[HSE06 hybrid DFT] Hg3Se2S [Cmc2_1, no. 36]: calculated Eg = 0.07 eV